Simulation summary

## ScIn3N4 (Cm), (31-3) surface
r2SCAN results
surface energy per unit area: 1.55 J m⁻²

## CuSSb (Pnma), (3 0 1) surface
r2SCAN results
surface energy per unit area: 0.34 J m⁻²

## Ti6ZnGa (Pm-3), (312) surface
r2SCAN results
surface energy per unit area: 2.06 J m⁻²

## NiTaTe2 (Pmna), (0 1 0) surface, spin-restricted
r2SCAN+rVV10 results
surface energy per unit area: 0.20 J m⁻²

## Heusler Ni2ZrGa (Fm-3m), (110) surface, no spin
PBEsol results
surface energy per unit area: 1.76 J m⁻²

## NTm3Zn (Pnma), (1 0 1) surface
r2SCAN results
surface energy per unit area: 1.38 J m⁻²

## AlHfNi (P-62m), (11-21) surface, spin-restricted
r2SCAN results
surface energy per unit area: 2.09 J m⁻²

## BiO4Pd2 (P-1), (0 0 1) surface
r2SCAN results
surface energy per unit area: 1.10 J m⁻²

## B16RhW15 (C2), (1 1 3) surface
r2SCAN results
surface energy per unit area: 2.31 J m⁻²

## CoRuO4 (Cmmm), (100) surface
r2SCAN results
surface energy per unit area: 1.03 J m⁻²

## Ca2Ga3 (Fdd2), (131) surface
r2SCAN results
surface energy per unit area: 0.90 J m⁻²

## TiRhGe (Ima2), (110) surface
r2SCAN results
surface energy per unit area: 1.83 J m⁻²